r²SCAN+rVV10 with HSE06 band edges gives a tetragonal ZnP2(001)/antifluorite K2Te(111) junction a hole barrier from the film into the substrate of 0.80 eV and an electron barrier from the substrate into the film of 0.15 eV. r²SCAN+rVV10 with HSE06 band edges predicts that a SiO2(110) (I-42d)/tetragonal Sr2ZnN2(110) junction has a hole barrier from the film into the substrate of -3.71 eV and an electron barrier from the substrate into the film of 2.50 eV.